Formula	Case	Functional	Remark	Work function [eV]
CoRh	(110)-oriented slab, about 9 Å thick ({100} on the underlying cubic axes)	HISS	doubtful	4.14